When the (11-20) surface of ilmenite-type ZnSiO3 (R-3) (9.5 Å film) is calculated with DFT-r2SCAN, the surface energy γ is 1.3 J/m².

We ran DFT-PBEsol on a (10$\bar{1}$0)-cut slab of AgZr$_2$Sc$_6$ (slab thickness of about 15 Å, indexed in the ordered cell, Sc atoms nearest the surface replaced with Lu) and found that its DOS near E$_F$ (about ±0.2 eV) is 1.384 states/eV per atom.